Simulation summary

We ran rev-vdW-DF2 on splitting of chemisorbed SiH3F into adsorbed SiH2F and a hydrogen adatom on Si-terminated C54-type TiSi2(111) (remark: this method missed its lab check; DFT didn't follow the whole path; the saddle is mainly another motion than the bond's breaking) and found that its forward activation barrier from the adsorbed reactant is 0.23 eV and its transition-state energy relative to the gas-phase reactant is -0.22 eV. When substitutional aluminum on the silicon site (Al_Si) in quartz (SiO2) (P3_221) (charge -1, C2 symmetry) is calculated with PBEsol at r2SCAN's lattice, the ⟨d(Al–O)⟩ over 4 O neighbors of the defect Al is 1.740 angstrom. When the reaction 3/2 RhSi(s) + Rh(CH2CHCH2)3(g) → 1/2 Rh5Si3(s) + 21/4 C(s) + 15/4 CH4(g) is calculated with r2SCAN+rVV10//rev-vdW-DF2 (remark: this method missed its lab check, putting depositions too far uphill), the ΔE_rxn (electronic) is -5.97 eV, the Gibbs free energy change at 200 °C for gaseous reactants and products each at 1 bar is -7.71 eV, the Gibbs free energy change at 300 °C for gaseous reactants and products each at 1 bar is -8.04 eV and the Gibbs free energy change at 400 °C for gaseous reactants and products each at 1 bar is -8.36 eV. We ran HSE06-D3(BJ)//r2SCAN+rVV10 on the reaction N-H* + Hf(NEt2)4 → N-Hf(NEt2)3* + HNEt2 (first ligand exchange) on β-Si3N4(0001), surface coverage 6.0 NH2 nm⁻² and 6.0 NH nm⁻² (1.50 nm² cell) (remark: not checked against measurements; includes a rearrangement after desorption) and found that its desorption energy of the gaseous product is -0.67 eV. We ran DD-r2SCAN on substitutional silicon on the zirconium site (Si_Zr) in m-ZrO2 (net spin 0 μB at charge 0 and 1 μB at charge -1, in a metastable form at charge 0) (remark: the host also self-traps holes; such values missed their lab check) and found that its PL band width W(0 K) for hole capture by the -1 state is 0.42 eV. We ran LAK on r2SCAN geometries on an H atom (neighbours Ga at 1.55 Å (which has 3 O), Zn at 1.97 Å (4 O); nearest O at 2.44 and 2.79 Å) at an O vacancy holding one H (charge -1; as H on metal; the missing O was bonded to 2 Ga and 1 Zn; nearest metals Ga at 1.6 Å, Zn at 2.0 Å, In at 3.0 Å, Zn at 3.2 Å and Zn at 3.4 Å) in amorphous In-Ga-Zn-O (In:Ga:Zn = 1:1:2) (remark: such values missed their lab check, which had only other elements; a learned potential made the glass; it may ionize in a larger cell; metals trap two of the electrons, and in HSE06 such forms are almost never as stable as charge +1; includes a lasting rearrangement of the glass) and found that its ²H quadrupole coupling constant C_Q is 0.083 MHz and its quadrupolar asymmetry is 0.10. When the gas-phase dissociative electron attachment e⁻ + CaMe2 → CaMe + CH3⁻ is calculated with r2SCAN-D4//ωB97X-D3(BJ) (remark: not checked against measurements), the thermodynamic threshold (T = 0 K) is 2.05 eV. We ran HSE06 on r2SCAN geometries on an O atom (bonded to 1 In, 2 Ga and 1 Zn; 2.77 Å from the defect) at an O vacancy holding one H (charge +1; as H on metal; the missing O was bonded to 2 In and 1 Zn; nearest metals Zn at 1.8 Å, In at 2.0 Å, In at 2.3 Å, In at 3.3 Å and Zn at 3.5 Å) in amorphous In-Ga-Zn-O (In:Ga:Zn = 2:1:3) (remark: such values missed their lab check; a learned potential made the glass) and found that its ¹⁷O NMR quadrupolar coupling parameter C_Q is 4.31 MHz. When an ordered monolayer of the carboxylic acid C13H26O2 (R-COOH → RCOO* + H*, R = dodecyl, H* on a surface anion) on bare (111) surface of Cu2O is calculated with r2SCAN+rVV10 on rev-vdW-DF2 geometries (remark: not checked against measurements; a non-stoichiometric surface may be more stable; a small difference, which magnifies errors; at one density or more, not every molecule is bonded to the surface; at one density or more, protons moved, so the layer isn't quite the equation's product; at one density or more, includes a rearrangement of the surface), the differential reaction energy per molecule from 3.23 to 4.84 molecules/nm² (negative = favorable) is -2.1 eV. When an isolated pair of neutral Rb and Tl atoms (lowest electronic state found, head-on collision, by centre-of-mass energy) is calculated with scalar-relativistic MP2 (remark: not checked against measurements), the distance of closest approach r_0 at E = 300 eV is 0.976 angstrom, the distance of closest approach r_0 at E = 1000 eV is 0.724 angstrom and the distance of closest approach r_0 at E = 3000 eV is 0.525 angstrom. When gaseous Mo(O)EtCl⁻ (doublet, rearranged, anion of: chloro(ethyl)oxomolybdenum) is calculated with ωB97X-D3(BJ), the R_Mo–O is 1.681 angstrom, the smallest Mo–C separation is 2.131 angstrom and the R_Mo–Cl is 2.395 angstrom. When the formation of Si(CH3)3(NH2) and SiF(NH2)3 from Si(CH3)3(NHSi(NH2)3) and HF in aqueous solution (undissociated molecules at 1 mol/L in pure water, no explicit solvent) is calculated with ωB97M-V/SMD//B3LYP-D4 (remark: checked against only a few measurements; the continuum hydrates HF too weakly), the change in Gibbs energy on reaction at 25 °C is -88.1 kJ/mol and the reaction energy (electronic, no ZPE or thermal corrections) is -71.6 kJ/mol. When Si–Ge bond cleavage in SiH(OH)2-GeH3 (a cluster model of SiGe) by HF in aqueous solution (3 further explicit waters, etchant at 1 mol/L, associative path) is calculated with PBE0-D3(BJ)/SMD//B3LYP-D4 (remark: this method missed its lab check), the reactant-complex free energy at 25 °C, referenced to the free reactants is 14.7 kJ/mol, the Gibbs activation energy ΔG‡ of TS1 measured from the separate reactants (2 H transfers with formation of the Si-F bond, 25 °C) is 51.8 kJ/mol, the free energy of intermediate 1 (adduct) at 25 °C with respect to the separated reactants is 47.3 kJ/mol, the ΔG of TS2 vs. separated reactants (Si–Ge cleavage, 25 °C) is 56.2 kJ/mol, the free energy of intermediate 2, with the bond cleaved and a new group on the centre, relative to the isolated reactants at 25 °C is 31.9 kJ/mol and the ΔG_PC relative to isolated reactants (T = 25 °C) is -88.9 kJ/mol. We ran BEEF-vdW on rescaled rev-vdW-DF2 geometries on Hf in place of one Ni atom 4.0 Å below the Ni/Si-terminated NiSi(111) surface (axes b < a < c) (remark: the same calculation in rev-vdW-DF2 missed its lab check on pure metals; metastable, as a structure with a displaced host atom lies lower) and found that its Hf-for-Ni substitutional energy E_subst (reference states: pure solid Hf, pure ferromagnetic solid Ni) is 1.82 eV. When an In atom (bonded to 6 O; 3.23 Å from the defect) at interstitial H (charge -1; as a hydroxyl; nearest metals Ga at 2.6 Å, Zn at 2.6 Å, Zn at 2.8 Å, In at 2.9 Å and In at 3.1 Å) in amorphous InGaZnO4 is calculated with r2SCAN (remark: such values missed their lab check, which had only other elements; a learned potential made the glass; metals trap two of the electrons, and in HSE06 such forms are almost never as stable as charge +1), the ¹¹⁵In nuclear quadrupole coupling constant (C_Q) is -195 MHz and the quadrupolar asymmetry is 0.17. We ran r2SCAN+rVV10//rev-vdW-DF2 on the (111) surface plane of IrSi (Pnma) (outer planes as cut: Si/Ir/Si2/Ir at depths of 0.0/0.2/0.3/0.5 Å, axes: 5.6 × 3.3 × 6.3 Å) (remark: not checked against measurements) and found that its surface formation energy (at mid-range chemical potentials) is 2.06 J/m2. When a single interstitial Ag atom in a-WN (relaxed from the largest voids, mean over sites) is calculated with RPBE on r2SCAN geometries (remark: not checked against measurements; a learned potential made the glass; the glass settled further at some sites), the solution energy relative to bulk Ag is 2.06 eV. When decomposition of adsorbed Al(CH3)Cl2 to adsorbed AlCl2 and adsorbed CH3 on Al-terminated θ-CuAl2(001) is calculated with r2SCAN+rVV10//rev-vdW-DF2 (remark: the same calculation in rev-vdW-DF2 missed its lab check), the forward activation barrier from the adsorbed reactant is 0.57 eV and the transition-state energy relative to the gas-phase reactant is -1.07 eV. When the fragmentation of an isolated Ru(CO)3(PH3) molecule into Ru(CO)2(PH3)⁻ and CO upon electron attachment is calculated with ωB97M-V//ωB97X-D3(BJ) (remark: not checked against measurements), the thermodynamic threshold (T = 0 K) is 0.58 eV. We ran r2SCAN+rVV10//rev-vdW-DF2 on the reaction Mo(CH2CHCH2)Cp(CO)2* + O* → Mo(cyclo[CCHCHCHCH])(CH2CHCH2)(CO)2* + OH* on Mo(110) (remark: this method puts whole depositions too far uphill) and found that its ΔE_r (each adsorbed species calculated separately) is 0.43 eV. When PF3 adsorbed on Ni(111) (0.85 nm² cell) is calculated with r2SCAN+rVV10//rev-vdW-DF2 (remark: not checked against measurements; at best metastable in rev-vdW-DF2; a forced packing, past saturation), the mean adsorption energy (per adsorbate, negative for favorable adsorption) at a surface density of 7.1 nm⁻² is -0.67 eV. We ran r2SCAN molecular dynamics on a recoiling N atom in AlN (P63mc) (wurtzite structure, bonded to 4 Al, 192-atom cell at 0 K, kicked along [-0.79 -0.21 1 -0.34], 40° from pointing at a bonded neighbour, on a line that passes 1.2 Å from the Al atom 1.5 Å ahead, one trajectory after a recoil of 29.7 eV) and found that its kinetic energy of the primary knock-on atom at 294.86 fs is 0.09 eV. When the C_Se/V_Se complex (vacancy on the opposite side of the layer) in free-standing monolayer 2H-WSe2 is calculated with HSE06 (remark: not checked against measurements), the formation energy when neutral (from graphite and solid Se) is 4.91 eV. We ran ωB97X-D3(BJ) on gaseous Ru(SiH3)(dmpd) (dmpd: 2,4-dimethylpentadienyl) and found that its permanent electric dipole moment (μ) is 5.06 D.